Computed values

According to TASK, an N vacancy near the interface of SiO2 on Si3N4 (model 2) (at a depth of 2.2 Å in amorphous Si3N4 from interface 2, 3-fold coordinated by Si) (remark: one site in one model; a metastable level in HSE06; not converged with the cell's size; the same calculation in HSE06 missed its lab check) has a transition level above valence band of amorphous Si3N4 (+3/+2) of 2.01 eV.